Within hybrid DFT (HSE06), a defect pair of a titanium substitutional on zirconium and a carbon substitutional on oxygen in baddeleyite (ZrO₂) (charge +1, spin 1/2, on the O site with 3 Zr at a mean 2.09 Å, about C1 symmetry, nucleus: Zr with 6 O at 2.04 to 2.28 Å and 1 C at 2.69 Å, 2.69 Å from the atom with the most spin) (remark: not checked against measurements; this charge is never the stable one) is found to have a C_Q(⁹¹Zr) of -52.1 MHz and an asymmetry parameter η of 0.43.
A defect pair of a carbon substitutional on oxygen and a carbon substitutional on oxygen in ordered Hf₀.₅Zr₀.₅O₂ (Pc, No. 7) (polar orthorhombic phase, Hf and Zr in alternate (001) planes, charge -1, spin 1/2, on the O site with 2 Hf and 2 Zr at a mean 2.19 Å and the O site with 2 Hf and 2 Zr at a mean 2.19 Å, about C1 symmetry, nucleus: Zr with 6 O at 2.04 to 2.76 Å and 2 C at 2.17 to 2.21 Å, 2.21 Å from the atom with the most spin) was studied in r²SCAN on HSE06 geometries (remark: not checked against measurements; this charge is never the stable one), where its C_Q(⁹¹Zr) equals 73.1 MHz.